Computed values

crystal, space group, case, functional, electron effective mass [m_e]
Ba2ZnS3, Pnma, +0.8% biaxial strain in the (001) plane, optB88-vdW, 0.57